First-principles data

When tetragonal ScVCu<sub>4</sub>Al<sub>2</sub> (I4<sub>1</sub>/amd) is calculated with DFT (r2SCAN), the V–Cu nearest-neighbor distance is 2.57 angstrom, the Cu–Al nearest-neighbor distance is 2.59 angstrom and the Sc–Cu nearest-neighbor distance is 2.66 angstrom.